First-principles data

r2SCAN gives Mo3Cr (#129) a ρ_calc of 9.36 g/cm³, an E_compound − E_competing phases of 89 meV atom⁻¹, an atomisation energy per atom of 5.01 eV/atom and a density of states at the Fermi level of 0.34 per eV per atom.